Computed values

According to r2SCAN meta-GGA, Mo3Rh4Co (space group Cmm2) has a mean atomic volume of 14 Å3/atom.
At the PET-OMat-S (machine-learned potential) level, Ru4FeGa5 (space group #123) shows a bulk modulus B0 of 163 GPa.